Computed values

| compound | symmetry | case | theory | remark | result |
|---|---|---|---|---|---|
| cadmoselite (cadmium selenide) | - | Mo_{i} defect | r²SCAN+rVV10 | - | Bader charge of the Mo atom (defect charge +3) 1.25 e; Bader charge of the Mo atom (defect charge +2) 1.01 e; Bader charge of the Mo atom (defect charge +1) 0.77 e |
| baddeleyite (zirconia) | - | Mo_{i} defect | DFT (r2SCAN) | this charge state isn't settled | Bader charge of the Mo atom (defect charge +4) 2.17 e; Bader charge of the Mo atom (defect charge +2) 1.49 e |
| monoclinic As2Se3 | P21/c | interstitial Mo | r²SCAN+rVV10 | this charge state isn't settled | Bader charge of the Mo atom (defect charge 0) 1.03 e |
| α-quartz GeO2 | P3121 | Mo on Ge's site | DFT (r2SCAN) | - | Bader charge of the Mo atom (defect charge +2) 2.84 e; Bader charge of the Mo atom (defect charge +1) 2.56 e; Bader charge of the Mo atom (defect charge 0) 2.27 e |
| α-GeTe | R3m | Mo on Ge's site | r²SCAN+rVV10 | - | Bader charge of the Mo atom (defect charge +1) 0.90 e |